Computed values

gallium zinc oxide (amorphous, 5 Ga per 1 Zn), O atom (neighbours Ga at 1.80 Å (which has 4 O), Ga at 1.82 Å (5 O), Ga at 2.26 Å (5 O); 2.73 Å from the defect) at interstitial H (charge -1; as H on metal; nearest metals Ga at 1.7 Å, Ga at 2.0 Å, Ga at 2.2 Å, Ga at 2.7 Å and Ga at 2.9 Å) by r²SCAN (remark: not checked against measurements; a learned potential made the glass; usually not the lowest form at this charge; without the cell's charged background, about 0.2 eV higher per unit of positive charge; with the core hole its sign may differ) → initial-state O 1s binding-energy shift (relative to its element's mean in the defect-free film) -0.55 eV, initial-state O 1s binding-energy shift (relative to the same atom without the defect) 0.53 eV
3C-SiC (F-43m), N in an interstitial position (N_i), 3C polytype, charge 0, spin 1/2, about C2v symmetry, nucleus: Si with 4 C at 1.88 to 1.89 Å, 3.1 Å from the atom with the most spin, mean of 2 alike by r²SCAN on HSE06 geometries (remark: the isotropic part lacks core polarization) → isotropic ²⁹Si hyperfine coupling a -5.39 MHz, axial ²⁹Si hyperfine coupling b (A∥ = a + 2b) -0.58 MHz
gas-phase dissociation CrO2HEt → CrO2H + C2H5 by CCSD(T)//ωB97X-D3(BJ) (remark: not checked against measurements; some of this molecule's thresholds have a large triples correction) → bond dissociation energy at 0 K 2.77 eV
α-Ca, monocrystalline with (110) top facet, current flow in the plane of that facet and normal to [1-10], zero surface specularity by r²SCAN + a Boltzmann size-effect model → thin-film resistivity at 295 K (5 nm thick) 18.7 μΩ cm, thin-film resistivity at 295 K (10 nm thick) 12.9 μΩ cm, thin-film resistivity at 295 K (20 nm thick) 9.61 μΩ cm